Calculated properties

Si4O5N2 in the amorphous state, reaction Si-N + NH3 → Si-NH2 + H-N of one molecule with one Si-N bond, for one 1.81 Å bond between the attacked Si (bound to 2 O, 2 N) and the leaving N (bound to 3 Si, at 86° and 150° to the bond), selected for a low-energy transition state; PBE0-D3(BJ) on r²SCAN+rVV10 geometries (remark: the same calculation in r2SCAN+rVV10 missed its lab check on reaction energies; a learned potential made the glass); reaction energy (from the free gas and the empty glass, negative if favourable) -0.45 eV
clean (100) surface of TiN, reaction MoCl5 → MoCl4* + Cl* at a full inhibitor layer of trimethoxy(phenyl)silane (bound by SiPh(OMe)3 → SiC8H11O2* + CH3O*; 1.1 per nm²), less one molecule per cell,, in-plane cell area 1.78 nm², pressure of the gas 10 Pa; transition-state theory on rev-vdW-DF2//r²SCAN+rVV10 (remark: not checked against measurements; with estimated vibrations); Arrhenius activation energy of the reaction from the adsorbed state (400 °C) 0.84 eV; log10 of the rate constant of the reaction from the adsorbed state in s⁻¹ (400 °C) 6.9; log10 of the reverse rate constant in s⁻¹ (400 °C) 5.0; log10 of the forward rate per site in s⁻¹, ignoring the reverse reaction (400 °C) 4.1
S + Rb system (two neutral atoms in free space), state: lowest found, energy reference: free atoms; scalar-relativistic LDA (remark: not checked against measurements); interaction energy (0.2 Å apart) 10926.4 eV; interaction energy (0.25 Å apart) 6700.9 eV; interaction energy (0.3 Å apart) 4359.9 eV; interaction energy (0.35 Å apart) 2998.3 eV; interaction energy (0.4 Å apart) 2160.3 eV; interaction energy (0.45 Å apart) 1592.4 eV
wurtzite gallium mononitride (No. 186), vacancy–vacancy complex (V_Ga–V_N), total spin moment of 1 μB in the +1 charge state and 0 μB in the 0 charge state; DD-r²SCAN (remark: from an extrapolated curve; such barriers missed their lab check, and real ones can be far lower); classical capture barrier from the configuration-coordinate curves (hole capture at charge 0) 0.45 eV
carborundum (No. 186), B on C's site at the Si core of the Frank partial of vacancy type, 4H polytype, b = 1/4[0001], ξ along ⟨11-20⟩, faulted (0001) plane, lowest-energy core among those searched, 12.3 Å line length per defect; HSE06 on r²SCAN geometries (remark: the same calculation in r2SCAN missed its lab check in Si); binding energy to the dislocation (positive if they attract, Fermi level 0.59 eV above the valence band) 1.79 eV; binding energy to the dislocation (positive if they attract, Fermi level 2.27 eV above the valence band) 1.18 eV
CH3NHCH2 adsorbed on Cu(111); RPBE//rev-vdW-DF2 (remark: the same calculation in rev-vdW-DF2 missed its lab check); formation energy (against CH4(g), NH3(g) and H2(g)) 3.24 eV
underdense amorphous InGaZnO4 of density 5.53 g/cm³, O atom (of a hydroxyl; neighbours Zn at 2.09 Å (which has 4 O), Ga at 2.11 Å (5 O), In at 2.15 Å (5 O); H at 0.993 Å; 0.99 Å from the defect) at interstitial H (charge +1; as a hydroxyl; nearest metals Zn at 2.5 Å, In at 2.6 Å, Zn at 2.6 Å, Ga at 2.7 Å and Zn at 2.9 Å); HSE06 ΔSCF on r²SCAN geometries (remark: a learned potential made the glass; the structure isn't a minimum in HSE06; includes a lasting rearrangement of the glass; without the cell's charged background, about 0.2 eV higher per unit of positive charge); core-level O 1s binding-energy shift (relative to its element's mean in the defect-free film) 1.47 eV
CoSb2-type rhodium diphosphide; r²SCAN+rVV10//rev-vdW-DF2 (remark: not checked against measurements); formation energy (from solid Rh and black phosphorus) -0.75 eV/atom
decomposition of surface-bound CH2N to surface-bound CH2 and nitrogen adatom on Mo(111); RPBE//rev-vdW-DF2 (remark: not checked against measurements); reaction energy (each species adsorbed separately) -0.50 eV
gaseous Ti(HCOO)Br3; ωB97X-D3(BJ); dipole moment 2.56 D
layered hexagonal (held flat) Al0.75Sc0.25N with Ga on 16.7% of the cation sites, stress-free, one quasi-random Al28Sc12Ga8N48 cell; r²SCAN+rVV10; lattice constant a 3.399 Å; lattice constant c 4.317 Å
Be + Si system (two neutral atoms in free space), head-on impact, CM-frame energies, lowest electronic state obtained; scalar-relativistic ωB97M-V (remark: not checked against measurements); distance of closest approach (at 1000 eV) 0.2403 Å; distance of closest approach (at 3000 eV) 0.1273 Å
gaseous SnS⁻, doublet, anion of: tin monosulfide; ωB97X-D3(BJ); Hirshfeld charge on the Sn atom -0.34 e; Hirshfeld charge on the S atom -0.66 e; Hirshfeld spin population on the Sn atom 0.84; Hirshfeld spin population on the S atom 0.16
dissociation of adsorbed SiF2I2 into SiFI2* and F* on Si-terminated NbSi2(10-12); rev-vdW-DF2 (remark: not checked against measurements); reaction energy (each species adsorbed separately) -0.83 eV
(Ca, Si)-codoped w-GaN with Ca on 16.7% and Si on 16.7% of cation sites, (0001) film, +2% biaxial strain, one Ga32Ca8Si8N48 SQS, single-domain; PBEsol (remark: the same calculation in r2SCAN+rVV10 missed its lab check); piezoelectric constant d33,f of a clamped film (along its normal) 4.57 pm/V
the reaction hfac* + H2O* → Hhfac* + OH* on Rh(111), Hhfac: hexafluoroacetylacetone (enol), hfac: hexafluoroacetylacetonate; harmonic transition-state theory on optB88-vdW//rev-vdW-DF2 (remark: the same calculation in rev-vdW-DF2 missed its lab check on barriers; the saddle is mainly another motion than the bond's breaking); log10 of the forward rate constant in s⁻¹ (200 °C, per site at unit coverages) 9.4; log10 of the forward rate constant in s⁻¹ (300 °C, per site at unit coverages) 9.6; log10 of the forward rate constant in s⁻¹ (400 °C, per site at unit coverages) 9.8; log10 of the backward rate constant in s⁻¹ (300 °C, per site at unit coverages) 11.8
Ru_W substitutional defect in amorphous W39Si23N38, avg. over sites; RPBE on r²SCAN geometries (remark: not checked against measurements; a learned potential made the glass); substitution energy (against bulk Ru and bulk W) -0.22 eV
gaseous TaCl4(NSi2H6)⁺, doublet, cation of: tetrachloro(disilylamido)tantalum; ωB97X-D3(BJ); zero-point energy 1.695 eV
bare Si(100) slab with p(2×2) dimer buckling, Cl atom (bonded to Si of the surface; one of 2 alike) of intact adsorbed InCl3, adsorption density 0.85 nm⁻²; r²SCAN ΔSCF on r²SCAN+rVV10 geometries (remark: its lab check passed, but had no case like this; partly dissociated, with a bond stretched by over 18%; at best metastable, as a reacted form is lower); core-level Cl 2p3/2 binding energy (from the vacuum level of the adsorbate-free surface, calibrated to one measured line) 204.15 eV
gaseous ZnMeBr; PBE0-D3(BJ); Zn-C distance (centre to ligand) 1.914 Å; Zn-Br distance (centre to ligand) 2.225 Å; intrinsic atomic orbital charge on the central Zn 1.20 e; Bader charge on the central Zn 0.87 e
SiMe2(NMe2)2 adsorbed on Ru(0001), with a quarter layer of O in hcp hollows (2×2), coverage 0.99 × 10¹⁴ cm⁻², molecular state; rev-vdW-DF2; shortest bond from adsorbate H to surface Ru 1.96 Å
gas-phase reaction Nb(NMe2)5 + NH3 → Nb(NH2)(NMe2)4 + HNMe2; PBE0-D3(BJ) (remark: not checked against measurements); reaction enthalpy at 298 K -1.7 kJ/mol; reaction entropy at 298 K and 1 bar 42 J/(mol K)
the third transition state in the aqueous cleavage of the Si-Si bond of Si(SiH3)(OH)F-SiH3 (a cluster model of silicon) by F⁻, 3 further explicit waters, etchant at 1 mol/L, associative path; at this point: 2 H transfers; B3LYP-D4/C-PCM; Si-Si distance (bond to the leaving group) 4.089 Å; magnitude of the imaginary frequency 1182 cm-1
gas-phase reaction SbMe3 + H2O → SbMe2(OH) + CH4; ωB97M(2)//PBE0-D3(BJ) (remark: not checked against measurements; the barrier from the reactants' complex may be much higher); activation enthalpy at 298 K (one step, from separated reactants) 182.2 kJ/mol